formula, space group, case, measured, method, remark, result
GaAlS2, "Cm, no. 8", -, -, rVV10, without LO-TO splitting, top zone-centre optical mode 414 cm-1
NbRb2Br6, "Fm-3m, no. 225", -, -, PBEsol, -, formation energy -1.5 eV atom⁻¹
Al3CrZn2O8, "R-3m, no. 166", -, -, PBEsol, -, volume 10 Å3/atom
HgPbSe2, "I-42d, no. 122", -, -, GW (G0W0 from HSE06), -, calculated minimum direct band gap 2.151 eV
Bi2ZnGd2, "Ibam, no. 72", -, -, PBE+U, -, magnetization M 2.9 μB per atom
C6H12N2S4, "P-1, no. 2", at 4 GPa, -, TASK, -, CBM effective mass 0.43 mₑ
VS, "Fm-3m, no. 225", -, "VS (B8, P63/mmc): formation enthalpy -188 kJ/mol, or -0.974 eV/atom (298 K)", SevenNet-0 (machine-learned potential), not the ground state, formation energy -0.6 eV atom⁻¹
Cd2MgSbBi, "Cmc2_1, no. 36", -, -, PBEsol, -, Debye temperature ΘD from the average sound velocity 108.1 K